We ran r²SCAN+SOC on Sr3ScTi2O9 in P-3m1 and found that its electronic DOS in a window of about ±0.4 eV centered on the Fermi energy is 0.417 states/eV per atom.
When a neutral Zr vacancy (next to 8 Fe and 6 Zr) in Zr3Fe2Rh in P4/mmm (24-atom cell) is calculated with HSE, the electronic DOS in a window of about ±0.4 eV centered on the Fermi energy is 0.508 states/eV per atom, the spin polarization near the Fermi level is 12.49 %, the net spin magnetization integrated over the cell is 13.67 Bohr magnetons and the maximum local spin moment is 2.707 Bohr magnetons.
When LaYRu4 in F-43m is calculated with N12, the electronic DOS in a window of about ±0.4 eV centered on the Fermi energy is 1.393 states/eV per atom.
We ran GGA-PBEsol on a scandium-for-calcium substitution in CaYPd4In2 in P-6m2 (1 in 4) and found that its electronic DOS in a window of about ±0.4 eV centered on the Fermi energy is 0.530 states/eV per atom.
When a neutral Sn vacancy (12-fold site) in ScCu5Sn2 in P4/mmm (32-atom cell) is calculated with GGA-PBEsol, the electronic DOS in a window of about ±0.4 eV centered on the Fermi energy is 0.378 states/eV per atom.
We ran HSE on a neutral Ir vacancy (next to 10 Ir and 2 Zn) in Ir7Zn in Fm-3m (32-atom cell) and found that its electronic DOS in a window of about ±0.4 eV centered on the Fermi energy is 0.575 states/eV per atom.
We ran rMS-RPBEl on neutral gallium on the magnesium site in Ba2Mg2Ga in C2/c (40-atom cell) and found that its electronic DOS in a window of about ±0.4 eV centered on the Fermi energy is 0.649 states/eV per atom.
When Ga6Al2N7P in P3m1 is calculated with r²SCAN, the electronic DOS in a window of about ±0.4 eV centered on the Fermi energy is 0.043 states/eV per atom.
When a tungsten-for-palladium substitution in pyrite-type palladium diselenide (1 in 8) is calculated with HSE, the electronic DOS in a window of about ±0.4 eV centered on the Fermi energy is 0.438 states/eV per atom.
We ran r²SCAN on a nickel-for-copper substitution (site 1 of 4) in Cu10Sn3 in P6_3/m (1 in 20) (remark: doubtful) and found that its electronic DOS in a window of about ±0.4 eV centered on the Fermi energy is 0.243 states/eV per atom.
We ran HSE on Zn substituting for Ni in Ti3Ni in Pm-3n (1 in 8) and found that its electronic DOS in a window of about ±0.4 eV centered on the Fermi energy is 0.760 states/eV per atom.
When ZrTa2AlC4 in P1 is calculated with r²SCAN, the electronic DOS in a window of about ±0.4 eV centered on the Fermi energy is 0.174 states/eV per atom.
When neutral titanium on the nickel site (8-fold site) in TiNi2Te3 in P2_1/m (24-atom cell) is calculated with r²SCAN, the electronic DOS in a window of about ±0.4 eV centered on the Fermi energy is 0.578 states/eV per atom.
We ran r²SCAN on an arsenic-for-nitrogen substitution (6-fold site) in Y4TaN5 in I4 (1 in 20) and found that its electronic DOS in a window of about ±0.4 eV centered on the Fermi energy is 0.233 states/eV per atom.
We ran r²SCAN on Ta2MnFe in P4/mmm and found that its electronic DOS in a window of about ±0.4 eV centered on the Fermi energy is 0.547 states/eV per atom, its spin polarization near the Fermi level is 50.87 % and its maximum local spin moment is 1.510 Bohr magnetons.
We ran r²SCAN on In5GaN4As2 in P1 and found that its electronic DOS in a window of about ±0.4 eV centered on the Fermi energy is 0.063 states/eV per atom.
When La4Zn3Ga in R-3m is calculated with DFT-LDA, the electronic DOS in a window of about ±0.4 eV centered on the Fermi energy is 0.901 states/eV per atom.
When Ti2VN3 in P2_1/m is calculated with GGA-PBEsol, the electronic DOS in a window of about ±0.4 eV centered on the Fermi energy is 0.506 states/eV per atom.
We ran BEEF-vdW on Ba3CaMg4 in P4/mmm and found that its electronic DOS in a window of about ±0.4 eV centered on the Fermi energy is 0.976 states/eV per atom.
When a tantalum-for-titanium substitution in D022 titanium trialuminide (1 in 9) is calculated with HISS, the electronic DOS in a window of about ±0.4 eV centered on the Fermi energy is 0.295 states/eV per atom.
We ran BEEF-vdW on neutral copper on the nickel site (site 6 of 7) in CoNi14Cu in Amm2 (48-atom cell) and found that its electronic DOS in a window of about ±0.4 eV centered on the Fermi energy is 1.431 states/eV per atom, its spin polarization near the Fermi level is -67.37 %, its net spin magnetization integrated over the cell is 28.68 Bohr magnetons and its maximum local spin moment is 1.726 Bohr magnetons.
We ran DFT-LDA on Li3MnPt4Sn4 in P-43m (remark: not the ground state) and found that its electronic DOS in a window of about ±0.4 eV centered on the Fermi energy is 0.558 states/eV per atom, its spin polarization near the Fermi level is -18.60 % and its maximum local spin moment is 3.535 Bohr magnetons.
We ran r²SCAN+rVV10 on Y2NiAl4Si2 in I4/mmm and found that its electronic DOS in a window of about ±0.4 eV centered on the Fermi energy is 0.306 states/eV per atom.
We ran r²SCAN+rVV10 on a neutral palladium vacancy in PtPdNi2 in Cm (36-atom cell) and found that its electronic DOS in a window of about ±0.4 eV centered on the Fermi energy is 0.919 states/eV per atom, its spin polarization near the Fermi level is -62.63 %, its net spin magnetization integrated over the cell is 21.02 Bohr magnetons and its maximum local spin moment is 1.042 Bohr magnetons.
When a gallium-for-silicon substitution (next to 3 Ge, 3 Mo, 2 Si and 2 Ta) in TaMo3Ge4Si4 in Pm (1 in 8) is calculated with HSE, the electronic DOS in a window of about ±0.4 eV centered on the Fermi energy is 0.208 states/eV per atom.
We ran HSE on neutral palladium on the silicon site in Zr2PdSi2 in Immm (35-atom cell) and found that its electronic DOS in a window of about ±0.4 eV centered on the Fermi energy is 0.457 states/eV per atom.
We ran GGA-PBEsol on PdNiCuSn in Pmmm and found that its electronic DOS in a window of about ±0.4 eV centered on the Fermi energy is 0.442 states/eV per atom.
When Ta2WV3C6 in C2/m is calculated with mBEEF, the electronic DOS in a window of about ±0.4 eV centered on the Fermi energy is 0.467 states/eV per atom.
We ran HSE on a zinc-for-iron substitution in FeCo2Pt in P4/mmm (25% Zn) and found that its electronic DOS in a window of about ±0.4 eV centered on the Fermi energy is 0.227 states/eV per atom, its spin polarization near the Fermi level is -36.23 %, its net spin magnetization integrated over the cell is 26.55 Bohr magnetons and its maximum local spin moment is 3.484 Bohr magnetons.
We ran N12 on a neutral titanium vacancy (site 3 of 3) in Ti5TaAl2C4 in P-3m1 (48-atom cell) and found that its electronic DOS in a window of about ±0.4 eV centered on the Fermi energy is 0.394 states/eV per atom.
When a mercury-for-zinc substitution (site 2 of 2) in Zr4NiZn3 in P4/mmm (1 in 12) is calculated with r²SCAN, the electronic DOS in a window of about ±0.4 eV centered on the Fermi energy is 0.770 states/eV per atom.
When Pt substituting for Pd in Y3PdAg2 in P-3m1 (1 in 6) is calculated with optPBE-vdW, the electronic DOS in a window of about ±0.4 eV centered on the Fermi energy is 0.731 states/eV per atom.